transition-state theory on HSE06-D3(BJ)//r2SCAN+rVV10 predicts that the reaction O-ZnMe* + H2O → O-Zn(OH)* + CH4 (co-reactant's ligand exchange; following O-H* + ZnMe2 → O-ZnMe* + CH4; the grafted Zn is bonded to two O of the surface) on OH-terminated amorphous InGaZnO4 (6.9 OH nm⁻²) (1.16 nm² supercell) (remark: r2SCAN+rVV10 missed its lab check on barriers; a lower path may exist; one patch of a glass that a learned potential made; the barrier may be largely the molecule's release from another site) has a log10 of the rate constant of crossing the barrier in s⁻¹ (from the adsorbed state, 400 °C) of 1.8.

r2SCAN ΔSCF on HSE06 geometries predicts that an O atom (bonded to 2 Si at 1.59 to 1.67 Å with an angle of 139°; 3.5 Å from the defect's centre; 0.8 Å into the amorphous SiO2 from the Si/SiO2 interface at the channel's lower face) at a Si dangling bond (backed by three Si) (charge -1; 0.4 Å into the Si from the Si/SiO2 interface at the channel's lower face) in a stack of ZrO2/SiO2 gate stack on Si(001) (remark: atoms' shifts narrowly missed their lab check; one small model of the interface) has a core-level O 1s binding-energy shift (relative to the mean line inside the amorphous SiO2 on the channel's upper face without the defect) of -1.20 eV.

r²SCAN predicts that Al on Ti's site in anatase TiO2 (space group I41/amd) (net spin 2 μB at charge +1 and 1 μB at charge 0) (remark: the same atoms are lower as another defect; one charge would lose its carrier to a band) has a mass-weighted displacement ΔQ between the charge states (+1/0) of 1.86 amu^½ Å and a largest displacement of an atom between the charge states (+1/0) of 0.14 Å.

harmonic transition-state theory on RPBE//rev-vdW-DF2 predicts that the reaction Ti(CH3)2Cp2* → Ti(cyclo[CCHCHCHCH])(CH3)2(Cp)* + H* on Si-terminated TiSi(210) (axes b < c < a) (remark: an adsorbate's ring lies on the surface, and has nearly left its metal) has a log10 of the backward rate constant in s⁻¹ (300 °C, per site at unit coverages) of 4.9.